Calculated properties

According to r²SCAN+rVV10, tsumoite (BiTe) has a 400–700 nm absorption cross section per volume of a sphere in water in the small-particle limit of 6.4 μm²/μm³ and a 700–1350 nm absorption cross section per volume of a sphere in water in the small-particle limit of 1.7 μm²/μm³.

According to r²SCAN+rVV10, Fr6I2Br3 (#12) has a magnetic moment of 0.08 μB/atom.

According to r²SCAN+rVV10, C6H4Br2 (P21/c) has an energy above the convex hull of 175 meV per atom, an atomization energy per atom of 4.85 eV per atom and a ρ_calc of 2.47 g/cm^3.

According to r²SCAN, Sr2PdZn3Ge4 (#115) has a number of electrons in occupied 4p states per Ge atom of 3.6 and a centre of gravity of the occupied Ge 4p states with respect to the Fermi energy of -2.80 eV.

According to r²SCAN, Zr5Si2Sb (#140) has a Zr 4d PDOS at EF (states/eV/Zr atom) of 1.10, a Si 3p PDOS at EF (states/eV/Si atom) of 0.16, a Sb 5s PDOS at EF (states/eV/Sb atom) of 0.012 and a Sb 5p PDOS at EF (states/eV/Sb atom) of 0.080.

According to r²SCAN, YNiCu4 (#187) has a 400–700 nm absorption cross section per volume of a sphere in water in the small-particle limit of 21 μm²/μm³ and a 700–1350 nm absorption cross section per volume of a sphere in water in the small-particle limit of 5.0 μm²/μm³.

According to r²SCAN+rVV10, CsBiN (#12) has a Vzz at the Cs nucleus of 6.56 ×10²¹ V/m², a ηQ(Cs) of 0.47, a magnitude of the Cs quadrupole coupling constant of 0.544 MHz, a highest-frequency Cs NQR line of 0.114 MHz, a Vzz at the Bi nucleus of -85.5 ×10²¹ V/m² and a ηQ(Bi) of 0.00.

According to r²SCAN, HoB2C2 (P4/mbm) has an average QTAIM atomic volume of Ho of 14.0 Å3, an average QTAIM atomic volume of B of 3.5 Å3 and an average QTAIM atomic volume of C of 14.5 Å3.